Computed values

compound & symmetry & system & theory & remark & integrated spin magnetization in the atom's Voronoi volume [electrons] \\
\hline
HfO2 & Pca21 & La on Hf's site, charge +1, spin 1, about C1 symmetry, nucleus: La with 8 O at 2.28 to 3.03 Å, part of the defect, 4.7 Å from the atom with the most spin & DD-PBE0 on HSE06 geometries & a lower, rearranged state exists; the defect's images may have set the spin's place; the electron may be partly the host's own & 0.043 \\